First-principles data

At the r2SCAN meta-GGA level, NiNbP2 [P63/mmc] (at the lattice parameters of NiMoP2) shows an average nearest-neighbor distance ⟨dNN⟩ of 2.318 Å and an average Nb-site bond length (8 nearest neighbors) of 2.575 Å.

According to rev-vdW-DF2, ZrMoS2Te2 [P3m1] has a N(E) within ~0.2 eV of EF of 0.416 states/eV per atom.

According to MACE-MPA-0 (machine-learned potential), Mo4SnPN2 [P-6m2] (remark: doubtful: it relaxed to a cell whose proportions differ from the given one's by over 8%; without LO-TO splitting) has a highest Γ-point phonon frequency of 400 cm⁻¹.

According to r²SCAN+D3(BJ), ZrSe2 [R-3m] (at 3 GPa) has a cell volume per atom of 24.3 Å3/atom.

At the DFT-LDA level, Au5Cd [P-62m] shows a N(E) within ~0.2 eV of EF of 0.274 states/eV per atom.

At the MACE-MPA-0 (machine-learned potential) level, ordered Sc0.25Ga0.5Al0.25N [Amm2] (-0.75% uniaxial strain parallel to [100]) shows a strain energy of 0.483 meV atom⁻¹ and a uniaxial stress (+ tensile, − compressive) of -1.712 GPa.

At the HSE03 level, ordered Ge2.5Si1.5C [R3m] shows a N(E) within ~0.2 eV of EF of 0.084 states/eV per atom.

According to DFT (PBEsol), Ba2PtCuN [P4/mmm] has a lowest zone-center optical phonon frequency (negative if imaginary) of 39.05 cm⁻¹.

At the HSE06 hybrid DFT level, BaSr2Ti3O9 [P4/mmm] shows a formation energy from the elements of -3.26 eV per atom.

At the DFT (PBEsol) level, TiPd5P [P4/mmm] shows a formation energy from the elements of -0.65 eV per atom.

At the PET-MAD-S 1.6 (machine-learned potential) level, In7As2Sb5 [R3m] (+1.5% uniaxial strain parallel to [11-20]) shows a lowest zone-center optical phonon frequency (negative if imaginary) of 21.08 cm⁻¹.

According to DFT (PBEsol), Ir2CuNi [I-4m2] has an elastic stiffness c13 of 237.1 GPa, an elastic stiffness c33 of 442.0 GPa, an elastic stiffness c44 of 157.8 GPa, a Poisson's ratio from the Hill-averaged bulk and shear moduli of 0.323, a longitudinal sound velocity vl (polycrystalline) of 5.175 km/s and a transverse wave speed cT in a polycrystalline solid of 2.649 km/s.

At the HSE06 hybrid DFT level, CdPt2Si2 [C2/m] shows a cell volume per atom of 16.8 Å3/atom.

At the PET-MAD-S 1.6 (machine-learned potential) level, ZnMoN2 [P63/mmc] shows an elastic stiffness c44 of 73.12 GPa, a Poisson's ratio from the Hill-averaged bulk and shear moduli of 0.299, a longitudinal sound velocity vl (polycrystalline) of 7.479 km/s, a transverse wave speed cT in a polycrystalline solid of 4.004 km/s and a ΘD (elastic) of 623.8 K.

According to HSE06 hybrid DFT, hexagonal MoP (+2.4% shear deformation between [11-20] and [0001]) has a N(E) within ~0.2 eV of EF of 0.288 states/eV per atom, a mean Fermi velocity ⟨vF⟩ of 7.876 10⁵ m/s, a strain energy of 4.848 meV atom⁻¹ and a τ of 4.598 GPa.

According to RPA@r²SCAN, RbVN2 [Fd-3m] has a formation energy from the elements of -0.67 eV per atom.